Computed values

Compound	Symmetry	Case	Method	Remark	Result
Hf	P6<sub>3</sub>/mmc, No. 194	Si<sub>i</sub> diffusion	PBEsol on r2SCAN geometries	not checked against measurements	solution energy at the highest saddle point, relative to bulk Si 1.69 eV
IrO2	P42/mnm	Mg migration by the interstitial mechanism	RPBE on r2SCAN geometries	not checked against measurements; a structure wasn't relaxed in its final electronic state	solution energy at the highest saddle point, relative to bulk Mg -0.26 eV
Ta	P4<sub>2</sub>/mnm, No. 136	Pd<sub>i</sub> diffusion	RPBE on r2SCAN geometries	not checked against measurements	solution energy at the highest saddle point, relative to bulk Pd 3.55 eV
Si<sub>2</sub>W	I4/mmm, No. 139	Ge<sub>i</sub> diffusion	RPBE on r2SCAN geometries	not checked against measurements; may not be converged with the cell's size	solution energy at the highest saddle point, relative to bulk Ge 8.75 eV
B<sub>2</sub>Hf	P6/mmm, No. 191	Ag<sub>i</sub> diffusion	PBEsol on r2SCAN geometries	not checked against measurements; may not be converged with the cell's size; a lower path may be missing	solution energy at the highest saddle point, relative to bulk Ag 14.45 eV